Sc2Zn3In [Fmmm] by DFT (r2SCAN) -> states at the Fermi level per eV per atom of its element (Sc 3d) 0.99, states at the Fermi level per eV per atom of its element (Zn 3d) 0.013, states at the Fermi level per eV per atom of its element (In 5s) 0.008, states at the Fermi level per eV per atom of its element (In 5p) 0.33
Ca2Au9Sn [R-3m] by DFT (r2SCAN) -> volume 21 Å³/atom